Simulation summary

0.7 µm of GaP, doped to 5e15 cm⁻³ by PBEsol → energy relative to the phase-separated binaries 0.0 meV/atom